DFT results

Crystal	Symmetry	Theory	Electric field gradient V$_{zz}$ at Rh [×10²¹ V/m²]	η$_{Q}$(Rh)	Electric field gradient V$_{zz}$ at Ni [×10²¹ V/m²]	η$_{Q}$(Ni)	Size of the Ni NMR quadrupolar coupling C$_{Q}$ [MHz]	max. NQR freq. (Ni) [MHz]
Rh$_{2}$NiAl	P4/mmm	r2SCAN	0.51	0.32	2.58	0.00	10.1	5.06